With PBE+D3(BJ), we obtain for a sheet of VS₂ (P3̄m1, no. 164) (number of layers: 2) a cleaving energy of 0.6 J/m^2.
With PBE+D3(BJ), we obtain for a sheet of Re₃Te₂Se₂Br (P1̄, no. 2) (number of layers: 2) a cleaving energy of 0.4 J/m^2.
With DFT (LDA), we obtain for a sheet of NiBr2 (R-3m) (2 layers) a cleaving energy of 0.2 J/m^2.
Calculations on a sheet of Sc2SeTe2 (R-3m) (3 layers) with PBE+D3(BJ) yield a cleaving energy of 0.5 J/m^2.
With PBE+D3(BJ), we obtain for a sheet of hexagonal GaTe (P63/mmc) (2 layers) a cleaving energy of 0.3 J/m^2.
With DFT (LDA), we obtain for a sheet of α-PbO (P4/nmm, no. 129) (1L nanosheet) a cleaving energy of 0.3 J/m^2.
With PBE+D3(BJ), we obtain for a sheet of ZrTiSe₄ (P2/m, no. 10) (1L nanosheet) a cleaving energy of 0.5 J/m^2.
With PBE+D3(BJ), we obtain for a sheet of BiSbSeTe₂ (R3m, no. 160) (number of layers: 2) a cleaving energy of 0.5 J/m^2.
Calculations on a sheet of Ni2SeTe (P4mm) (1 layer) with PBE+D3(BJ) yield a cleaving energy of 1.0 J/m^2.
With PBE+D3(BJ), we obtain for a sheet of β-ZrNBr (number of layers: 2) a cleaving energy of 0.3 J/m^2.
Calculations on a sheet of AgBiPCl (R3m) (1 layer) with PBEsol+D3 yield a cleaving energy of 1.1 J/m^2.
Calculations on a sheet of HfZrS₄ (C2/m, no. 12) (number of layers: 2) with PET-OMat-S+D3(BJ) (machine-learned potential) yield a cleaving energy of 0.4 J/m^2.
Calculations on a sheet of GaS (R-3m) (2 layers) with PBE+D3(BJ) yield a cleaving energy of 0.3 J/m^2.
Calculations on a sheet of BiSbSe₃ (R3m, no. 160) (number of layers: 3) with PBEsol+D3(BJ) yield a cleaving energy of 0.7 J/m^2.
With PET-OMAD-S+D3(BJ) (machine-learned potential), we obtain for a sheet of WMoS₄ (Cm, no. 8) (1L nanosheet) a cleaving energy of 0.9 J/m^2.
Calculations on a sheet of TaSTe (R3m, no. 160) (1L nanosheet) with PBE+D3(BJ) yield a cleaving energy of 0.6 J/m^2.
Calculations on a sheet of PbBr₂ (Pnma, no. 62) (number of layers: 2) with r²SCAN+rVV10 yield a cleaving energy of 0.2 J/m^2.
With PBE+D3(BJ), we obtain for a sheet of Bi₃SbTe₆ (Pm, no. 6) (1L nanosheet) a cleaving energy of 0.4 J/m^2.
Calculations on a sheet of Sn₂S₃Se (Pm, no. 6) (number of layers: 2) with PBE+D3(BJ) yield a cleaving energy of 0.3 J/m^2.
Calculations on a sheet of As (Cmce) (3 layers) with DFT (LDA) yield a cleaving energy of 0.5 J/m^2.
Calculations on a sheet of MoReS₄ (Pm, no. 6) (1L nanosheet) with PBE+D3(BJ) yield a cleaving energy of 0.6 J/m^2.
Calculations on a sheet of Hg₂SiO₄ (Fddd, no. 70) (number of layers: 2) with DFT (LDA) yield a cleaving energy of 0.9 J/m^2.
With DFT (LDA), we obtain for a sheet of WS₂ (P6₃/mmc, no. 194) (number of layers: 4) a cleaving energy of 0.2 J/m^2.
With DFT (LDA), we obtain for a sheet of alpha-SnO (P4/nmm, no. 129) (1L nanosheet) a cleaving energy of 0.6 J/m^2.
Calculations on a sheet of InS (R3m, no. 160) (1L nanosheet) with PET-OMat-S+D3(BJ) (machine-learned potential) yield a cleaving energy of 0.3 J/m^2.
Calculations on a sheet of CuFeCl₄ (C2/m, no. 12) (1L nanosheet) with rev-vdW-DF2 yield a cleaving energy of 0.2 J/m^2.
Calculations on a sheet of WMoTe₄ (Cm, no. 8) (number of layers: 3) with r²SCAN+rVV10 yield a cleaving energy of 0.4 J/m^2.
Calculations on a sheet of Ga₂TeSe (R3m, no. 160) (number of layers: 3) with PBE+D3(BJ) yield a cleaving energy of 0.3 J/m^2.
Calculations on a sheet of ZrNCl (R3̄m, no. 166) (number of layers: 2) with PBE+D3(BJ) yield a cleaving energy of 0.3 J/m^2.
Calculations on a sheet of CdGeI₆ (P312, no. 149) (number of layers: 4) with PBE+D3(BJ) yield a cleaving energy of 0.2 J/m^2.
With MACE-MPA-0+D3(BJ) (machine-learned potential), we obtain for a sheet of ZrSSe (P3m1, no. 156) (number of layers: 2) a cleaving energy of 0.4 J/m^2.
Calculations on a sheet of HfSnS₂Se₂ (Pm, no. 6) (1L nanosheet) with DFT (LDA) yield a cleaving energy of 0.3 J/m^2.